Simulation summary

formula & symmetry & system & functional & remark & defect formation energy [eV] \\
\hline
Rh$_{2}$As & Fm$\bar{3}$m & As$_{\mathrm{Rh}}^{0}$ center, 24-atom cell, As-rich & PET-OMat-S (machine-learned potential) & - & 1.66 \\
C1b NiMnSb & - & Mn$_{\mathrm{Ni}}^{0}$ center, 24-atom cell, from the pure elements & PBE & doubtful & 0.72 \\
ordered Hf$_{0.5}$Zr$_{0.5}$SeTe & Pm & V$_{\mathrm{Zr}}^{0}$ center, 24-atom cell, from the pure elements & rev-vdW-DF2 & doubtful: it includes the strain energy of another functional's geometry & 4.70 \\
W3MoGeSi7 & Cm & neutral W vacancy (site 1 of 3), 36-atom cell, from the pure elements & r2SCAN+rVV10 & doubtful: it includes the strain energy of another functional's geometry & 3.17 \\
Tl3ClBr2 & P-6m2 & neutral Cl vacancy, under -2.4% of biaxial strain in the (0001) plane (on the ordered crystal's own axes), 24-atom cell, from the pure elements & MACE-MPA-0 (machine-learned potential) & - & 2.15 \\
In$_{2}$GaAs$_{2}$Sb & P3m1 & Sb$_{\mathrm{As}}^{0}$ center (site 2 of 4), 36-atom cell, from the pure elements & PBEsol & - & 0.37 \\
HfWO$_{5}$ & Pm & V$_{\mathrm{O}}^{0}$ center (site 3 of 5), 28-atom cell, from the pure elements & PBE & - & 4.34 \\
SnSc$_{2}$Te$_{4}$ & R$\bar{3}$m & Sc$_{\mathrm{Sn}}^{0}$ center, 28-atom cell, from the pure elements & rev-vdW-DF2 & - & -1.41 \\
Ti$_{2}$W$_{3}$CN$_{4}$ & P3m1 & W$_{\mathrm{Ti}}^{0}$ center (site 1 of 2), 40-atom cell, from the pure elements & MACE-MPA-0 (machine-learned potential) & - & 2.27 \\
ordered Mg$_{0.5}$Zn$_{0.5}$SiN$_{2}$ & Pc & V$_{\mathrm{Mg}}^{0}$ center, 32-atom cell, from the pure elements & r2SCAN+D3(BJ)-ATM & - & 6.81 \\
SrCaTi2O6 & I-42m & neutral Ti-on-Sr antisite, 40-atom cell, from the pure elements & PBEsol & - & 3.75 \\
CoNi$_{3}$Si$_{8}$ & Pm$\bar{3}$m & V$_{\mathrm{Ni}}^{0}$ center, 24-atom cell, from the pure elements & PW91 & - & 2.38 \\
TiSnTe$_{4}$ & P2/m & V$_{\mathrm{Ti}}^{0}$ center, 24-atom cell, from the pure elements & PBE+D3(BJ) & - & 3.06 \\
rutile germanium dioxide & P4$_{2}$/mnm & V$_{\mathrm{Ge}}^{0}$ center, 24-atom cell, Ge-rich & PBEsol & - & 11.74 \\
ordered Ba$_{0.5}$Sr$_{0.5}$Ga$_{2}$Te$_{4}$ & C2 & V$_{\mathrm{Te}}^{0}$ center (site 2 of 4), 28-atom cell, from the pure elements & vdW-DF-cx & - & 1.95 \\
tetratantalum hafnium pentacarbide (HfTa$_{4}$C$_{5}$) & C2/m & V$_{\mathrm{C}}^{0}$ center (next to 6 Ta), 30-atom cell, from the pure elements & r2SCAN+rVV10 & doubtful: it includes the strain energy of another functional's geometry & 0.79 \\
tausonite (strontium titanate) & - & V$_{\mathrm{Sr}}^{0}$ center, 40-atom cell, from the pure elements & PET-OMat-S (machine-learned potential) & - & 8.01 \\
half-Heusler TiPtGe & F-43m & neutral Ti vacancy, 24-atom cell, from the pure elements & r2SCAN & doubtful: it includes the strain energy of another functional's geometry & 4.53 \\
BiSbSe$_{3}$ & - & V$_{\mathrm{Bi}}^{0}$ center in a sheet, 35-atom cell, from the pure elements & WC & doubtful: it includes the strain energy of another functional's geometry & 3.20 \\
MgGeTi₂O₆ & R3 & neutral point defect Vac_Mg, 40 atoms per supercell, pure elements as reference & r2SCAN & doubtful: it includes the strain energy of another functional's geometry & 3.08 \\
InGaAlAs$_{3}$ & Imm2 & V$_{\mathrm{As}}^{0}$ center (next to 2 Al and 2 In), 30-atom cell, from the pure elements & SevenNet-0+D3(BJ) (machine-learned potential) & - & 2.19 \\
In$_{2}$GaPAs$_{2}$ & P3m1 & Ga$_{\mathrm{As}}^{0}$ center (next to 3 Ga and 1 In), 24-atom cell, from the pure elements & PBE+D3(BJ) & doubtful: it includes the strain energy of another functional's geometry & 1.60 \\
indium fluoride (InF$_{3}$) & R$\bar{3}$c & V$_{\mathrm{F}}^{0}$ center, 32-atom cell, In-rich & MACE-MPA-0 (machine-learned potential) & - & 0.60 \\
ordered Ga$_{0.5}$Al$_{0.5}$P & Pmn2$_{1}$ & P$_{\mathrm{Ga}}^{0}$ center, under +1.5% of biaxial strain in the (001) plane, 32-atom cell, from the pure elements & revPBE & doubtful: it includes the strain energy of another functional's geometry & 2.67 \\
zirconium nitride (ZrN) & P6$_{3}$/mmc & V$_{\mathrm{Zr}}^{0}$ center, under +0.8% of biaxial strain in the (0001) plane, 36-atom cell, Zr-rich & PET-OMAD-S (machine-learned potential) & - & 5.31 \\
NbWMo$_{2}$S$_{8}$ & Pmm2 & Li$_{\mathrm{i}}^{0}$ center, 24-atom cell, from the pure elements & r2SCAN+D3(BJ) & doubtful: the cells may differ in a second way, such as a distortion that only some of them made, so their differences needn't come from the stated change & -2.37 \\
Ti$_{4}$NbN$_{5}$ & R$\bar{3}$m & Nb$_{\mathrm{Ti}}^{0}$ center (site 2 of 2), 40-atom cell, from the pure elements & r2SCAN & doubtful: it includes the strain energy of another functional's geometry & 1.67 \\
ordered NbWS$_{1.5}$Se$_{2.5}$ & P3m1 & V$_{\mathrm{S}}^{0}$ center (site 3 of 3), 36-atom cell, from the pure elements & rev-vdW-DF2 & doubtful: it includes the strain energy of another functional's geometry & 2.99 \\
TaNbW2S8 & Imm2 & neutral W vacancy, 24-atom cell, from the pure elements & vdW-DF-C09 & doubtful: it includes the strain energy of another functional's geometry & 5.93 \\
cubic potassium tantalate & - & V$_{\mathrm{K}}^{0}$ center, 35-atom cell, from the pure elements & r2SCAN & - & 4.94 \\
WNb$_{2}$ & P$\bar{3}$m1 & V$_{\mathrm{W}}^{0}$ center, under +1% of biaxial strain in the (0001) plane ({111} on the underlying cubic axes), 27-atom cell, W-rich & PET-MAD-S 1.6 (machine-learned potential) & - & 3.24 \\
rucklidgeite (PbBi2Te4) & R-3m & neutral Cu interstitial, 28-atom cell, from the pure elements & PET-OMAD-S (machine-learned potential) & doubtful: it includes the strain energy of another functional's geometry & 0.60 \\